First-principles data

Formula, Symmetry, Functional, Heat of formation [eV atom⁻¹]
YPd7Au4, No. 2, DFT (r2SCAN), -0.4
CaMnRuGe2, No. 119, DFT (r2SCAN), -0.5
YMn2Ga4, No. 139, DFT (r2SCAN), -0.4
Rb3LiV2Cl9, No. 12, r2SCAN+U+rVV10, -1.9
Cs2CoMnSe4, No. 15, r2SCAN+rVV10, -0.9
Ag2UO2F4, C2/m, DFT (r2SCAN), -2.4
C15H19NO4S, No. 4, r2SCAN+rVV10, -0.3
Sr5Pd2Ga, I4/mcm, DFT (r2SCAN), -0.5
Cs2CaPuO6, Fm-3m, DFT (r2SCAN), -2.3
MoCo3Ni4, I4/mmm, DFT (r2SCAN), 0.1
BiAuO2, No. 11, DFT (r2SCAN), -0.8
NaNbAs2O7, P1, DFT (r2SCAN), -1.9